Crystal, Space group, Method, Density of states at the Fermi level [per eV per atom]
CuSc5, "C2/m, monoclinic", r²SCAN, 0.98
W3VTa, "Cmcm, orthorhombic", r²SCAN, 0.51
SnVZr, "I4/mmm, tetragonal", r²SCAN, 0.36
Fe5Ni6Ir, Immm, r²SCAN, 0.59
Rh2Ni3, "Immm, orthorhombic", r²SCAN, 0.95
Hf2NbCu, P4/mmm, r²SCAN, 1.05
SnIn3Pt2Ba2, "Cm, monoclinic", r²SCAN, 0.51
InAg4Ca3, "P4/mmm, tetragonal", r²SCAN, 0.50
Na3Pb2NpSe6, C2/m, r²SCAN+rVV10, 0.32
Rh2Mg2P, "P4/mbm, tetragonal", r²SCAN, 0.40
Mn4LaS8, "R-3m, rhombohedral", r²SCAN, 0.51
Sn4Ag3MgCa2, "P-4m2, tetragonal", r²SCAN, 0.32
In4Ag4Sr, "I4/m, tetragonal", r²SCAN, 0.31
Co15V2Y2, "R-3m, rhombohedral", r²SCAN, 0.69
RuNiLa2, "Amm2, orthorhombic", r²SCAN, 0.41
AlZr5Sb3, "P6_3/mcm, hexagonal", r²SCAN, 0.46